Simulation summary

formula, case, functional, remark, Bader charge of Hf (ground state) [e], "Bader charge of Hf (with the core hole, counting its charge) [e]", range of the initial-state Hf 4f7/2 shifts over the like atoms (highest less lowest) [eV]
hydroxyl-covered monoclinic HfO2(-111) with OH densities of 2.3 nm⁻² (terminal) and 2.3 nm⁻² (bridging), "surface Hf atom (bonded to 6 O, and to N of the adsorbate; 1.8 Å below the adsorbate-free surface's top heavy atom; one of 2 alike) beside reacted Hf(NMe2)4 (split into C6H18HfN3 (on Hf and O) and C2H7N (with H from the slab, with no bond to the surface)), θ = 0.76 nm⁻²", r2SCAN on r2SCAN+rVV10 geometries, other products may be lower, 2.64, 2.76, 0.05